Calculated properties

- Ga3 Ta3 V2 [P63/mcm]: r2SCAN average Bader volume per Ta atom 17.1 Å^3, average Bader volume per V atom 11.2 Å^3, average Bader volume per Ga atom 16.8 Å^3